Simulation summary

MgAu3Zn2 (space group P4/mmm, #123); r²SCAN; bulk modulus 117 GPa
Y2AuGe (space group Amm2, #38); r²SCAN; volume 23.8 Å³ per atom
Co(O2)F2 (space group P2/c, #13); r2SCAN+U+rVV10; nearest neighbours (O–O) 1.21 Å; nearest neighbours (Co–F) 2.04 Å
La6Ge2SbSe3 (space group C2/m, #12); r2SCAN+rVV10; states at the Fermi level 0.22 per eV per atom
RhPtCu2 (space group R-3m, #166); r²SCAN; states at Fermi level with spin-orbit coupling 0.89 per eV per atom; cohesive energy with spin-orbit coupling 4.60 eV/atom
Pt5GaSb (space group P4/mmm); r²SCAN; formation energy -0.41 eV per atom
CaYPd2Ga2 (space group P-3m1); r²SCAN; interband ε2 (0.5 eV) 67; interband ε2 (0.75 eV) 28; interband ε2 (1 eV) 28; interband ε2 (1.25 eV) 20; interband ε2 (1.5 eV) 10; interband ε2 (2 eV) 6.2
NaCuTiTeSe2 (space group P21/m); r²SCAN; mean Bader charge (Na) 0.87 e; mean Bader charge (Cu) 0.20 e; mean Bader charge (Ti) 1.68 e; mean Bader charge (Te) -0.61 e; mean Bader charge (Se) -1.07 e
Li2BaCu2P2 (space group R-3m, #166); r²SCAN; wavelength (dip in reflectance) 460 nm; reflectance (dip in reflectance) 30 %
Co2NiCuN (space group P4/mmm); r²SCAN; volume 10.3 Å³ per atom
BeMnGa4Se8 (space group P-4, #81); r²SCAN; hole mass (in the ab plane) 2.1 m_e; hole mass (along c) 1.9 m_e
SrCeO2I (space group Cmcm, #63); r2SCAN+U; effective density of valence states at 300 K 6.9e+20 per cm³; distance to the next valence band of its spin 0.00 eV; distance to the valence top of the other spin 2.88 eV
MoPd9Ag2 (space group P4/mmm); r²SCAN; states at the Fermi level per eV per atom of its element (Mo 4d) 1.78; states at the Fermi level per eV per atom of its element (Pd 4d) 0.78; states at the Fermi level per eV per atom of its element (Ag 4d) 0.13
Rb2TlCrBr6 (space group P21/c); r2SCAN+U+rVV10 shifted to the HSE06 gap; computed onset above band gap 0.02 eV; onset of direct absorption at 10 per μm 2.62 eV; direct absorption at 589 nm 0.00 per μm; efficiency of an ideal solar cell 0.5 μm thick by direct absorption 9.9 %
Zr4InGe7 (space group I-4m2, #119); r²SCAN; volume 18.7 Å³ per atom
La3Mg4Sn4 (space group Immm, #71); r²SCAN; states at Fermi level with spin-orbit coupling 0.40 per eV per atom